Simulation summary

Q: What does HSE06 on r2SCAN geometries give for Si on Ga's site at the As core of the Lomer edge dislocation in GaAs in F-43m (Burgers vector 1/2⟨110⟩, line along ⟨110⟩, glide plane (001), core structure: 5/7 ring, one defect per 16.0 Å of line) (remark: not checked against measurements; the crystal between the cell's cores is strongly sheared)?
A: The thermodynamically stable defect charge state at the core, E_F at 47% of the band gap above the VBM is 1 e and the lowest-formation-energy charge state in the bulk crystal, E_F − E_V = 47% of E_g is 1 e.

Q: What does DD-PBE0 on r2SCAN geometries give for an excess Co atom in non-crystalline La2Hf2O7 (E_F at midgap) (remark: not checked against measurements; a learned potential made the glass)?
A: The preferred charge state is 2 e.

Task: estimate the HSE06 on r2SCAN geometries result for Si_Ga substitutional defect at a 30° Shockley partial with P core in GaP in F-43m (Burgers vector 1/6⟨112⟩, line along ⟨110⟩, glide plane (111), core structure: glide set, with its core atoms paired along the line, one defect per 15.4 Å of line) (remark: not checked against measurements).
Answer: ground-state charge of the core-segregated defect with E_F at the middle of the band gap -1 e and thermodynamically stable defect charge state in bulk, midgap Fermi level 1 e

Q: What does r2SCAN give for an excess Mg atom in non-crystalline La2Si2O7 (E_F at midgap) (remark: not checked against measurements; a learned potential made the glass)?
A: The preferred charge state is 2 e.

Task: estimate the r2SCAN result for an extra rhodium atom in amorphous SiOₓ where x = 1.75 (E_F at midgap) (remark: not checked against measurements; the glass is a bond-switching model).
Answer: preferred charge state 0.00 e

Q: What does HSE06 on r2SCAN geometries give for Bi_P at the P core of the 90° Shockley partial dislocation in InP in F-43m (Burgers vector 1/6⟨112⟩, line along ⟨110⟩, glide plane (111), core structure: glide set, with the double-period reconstruction, one defect per 16.7 Å of line) (remark: not checked against measurements)?
A: The ground-state charge of the core-segregated defect with E_F at the middle of the band gap is 0.00 e and the thermodynamically stable defect charge state in bulk, midgap Fermi level is 0.00 e.

Q: What does HSE06 on r2SCAN geometries give for W substituting for C at the 30° Shockley partial in C in Fd-3m (Burgers vector 1/6⟨112⟩, line along ⟨110⟩, glide plane (111), core structure: glide set, with its core atoms paired along the line, one defect per 10.1 Å of line) (remark: not checked against measurements)?
A: The ground-state charge of the core-segregated defect with E_F at the middle of the band gap is -2 e, the thermodynamically stable defect charge state in bulk, midgap Fermi level is 0.00 e, the ε(+2/+1) − E_VBM,bulk at the core is 0.67 eV, the ε(+1/0) − E_VBM,bulk at the core is 1.81 eV, the ε(0/-2) − E_VBM,bulk at the core is 2.06 eV and the charge transition level ε(+2/+1) in the bulk, relative to the VBM is 0.41 eV.

Task: estimate the HSE06 on r2SCAN geometries result for Cd replacing Ga at an edge-type threading dislocation with an a-type Burgers vector in GaN in P63mc (Burgers vector 1/3⟨11-20⟩, line along [0001], glide plane (1-100), core structure: 8 ring, one defect per 10.4 Å of line) (remark: not checked against measurements).
Answer: ground-state charge of the core-segregated defect with E_F at the middle of the band gap -1 e, thermodynamically stable defect charge state in bulk, midgap Fermi level -1 e, ε(0/-1) − E_VBM,bulk at the core 1.16 eV and charge transition level ε(0/-1) in the bulk, relative to the VBM 0.40 eV

Q: What does r2SCAN give for an excess Y atom in non-crystalline Ta2O5 (E_F at midgap) (remark: not checked against measurements; a learned potential made the glass)?
A: The preferred charge state is 3 e.

Task: estimate the PBEsol on r2SCAN geometries result for an excess Au atom in non-crystalline SiO2 (E_F at midgap) (remark: not checked against measurements; a learned potential made the glass).
Answer: preferred charge state 1 e

Q: What does HSE06 on r2SCAN geometries give for an extra Sn atom in amorphous SiBCN with 8% H (Fermi level at mid-gap) (remark: not checked against measurements; the glass is a bond-switching model; no lower charge was tried; the guest binds to a flaw of the glass in some cells)?
A: The preferred charge state is 0.00 e.

Task: estimate the DD-PBE0 on r2SCAN geometries result for an extra Ir atom in porous organosilicate dielectric (SiCOH) with 2 CH3 : 3 Si (E_F at midgap) (remark: not checked against measurements; the glass is a bond-switching model).
Answer: preferred charge state 1 e